Calculated properties

Si diffusion at the SiO2/Si(001) interface via the O–Si⁴⁺–O path (model A, hop around site 16, ∠Si–O–Si = 140° and 162°) by hybrid DFT (HSE06) → formation energy (reference: atom in c-Si) 2.78 eV, total-energy change for the migration step 1.15 eV, diffusion barrier 2.30 eV